Rh(111)/Si-terminated 3C-SiC(111) coincidence interface containing Ta, one impurity atom per 0.75 nm², near-coincidence match of 4:3 surface cells, in-plane rotation 30°, misfit accommodated by straining SiC 0.7% and 0.7% / r²SCAN (remark: not checked against measurements; an idealized interface, with no sites tried inside the SiC; the conductor would break within itself first; includes a transfer of charge that parted faces wouldn't have) / free-surface segregation energy of a substitutional solute in bulk rhodium, segregated to the SiC fracture surface (negative if bound) 3.69 eV